Compound	Symmetry	Case	Theory	Remark	Isotropic HFCC of ²⁹Si [MHz]	Anisotropic ²⁹Si hyperfine constant b (A∥ = a + 2b) [MHz]
diamond cubic Si	Fd-3m	Se on Si's site next to interstitial H, charge 0, spin 1/2, about C3v symmetry, nucleus: Si with 4 Si at 2.36 Å, 5.86 Å from the atom with the most spin, mean of 6 alike	hybrid DFT (HSE06)	the cell is far too small for this state; the isotropic part lacks core polarization	-16.1	-0.53